Simulation summary

Within r²SCAN+rVV10, PbO [Pnma] (under an applied pressure of 1 GPa) (remark: doubtful) is found to have a distance from O to its farthest first-shell neighbor of 2.372 Å.